monoclinic TaW3GeSi7 [Cm, no. 8], +3% strain applied along the [010] axis; r2SCAN meta-GGA; mean atomic volume 14 Å³/atom